Q: What does PBEsol give for Fe3Ge2La (No. 194)?
A: The length of lattice vector a is 3.998 Å and the c lattice constant is 13.96 Å.

Q: What does PBEsol give for La2ScAlO6 (R-3)?
A: The average high-frequency dielectric constant is 4.979, the orientationally averaged refractive index in the long-wavelength limit is 2.231 and the ne − no is -0.071.

Q: What does PBEsol give for HfO6SnZn2 (No. 14)?
A: The formation energy is -2.14 eV/atom.

Q: What does optPBE-vdW give for Au3Cu5 (No. 65)?
A: The D(E) averaged from about 0.4 eV below to about 0.4 eV above EF is 0.275 states/eV per atom.

Q: What does HSE12 give for Ir6TaZr (No. 123)?
A: The D(E) averaged from about 0.4 eV below to about 0.4 eV above EF is 0.295 states/eV per atom.

Task: estimate the rMS-RPBEl result for the (001) surface of Zr8Si (I4/mmm) (8.4 Å film) (remark: doubtful: it includes the strain energy of another functional's geometry).
Answer: E_surf 1.57 J/m²

Task: estimate the r²SCAN result for the (010) surface plane of CsNO3Os (No. 62) (3.6 Å thick film).
Answer: E_surf 0.16 J/m²

Q: What does SOGGA give for the (010) surface of Mg5Rh6Si (Cmmm) (19.3 Å film) (remark: doubtful)?
A: The D(E) averaged from about 0.2 eV below to about 0.2 eV above EF is 0.520 states/eV per atom.

Q: What does r2SCAN+D3(BJ)-ATM give for Hf3OZn (No. 63)?
A: The formation energy is -1.25 eV/atom.

Q: What does HISS give for the (010) surface plane of BaO3Pd (No. 12) (8.4 Å thick film)?
A: The calculated lowest direct bandgap is 3.644 eV.

Q: What does LDA give for Ge3Ir4Pb (No. 6)?
A: The D(E) averaged from about 0.4 eV below to about 0.4 eV above EF is 0.438 states/eV per atom.

Q: What does r²SCAN give for the (010) surface plane of Co4Fe4NiPt (No. 38) (7.2 Å thick film)?
A: The net magnetic moment μ is 2.03 μ_B/atom.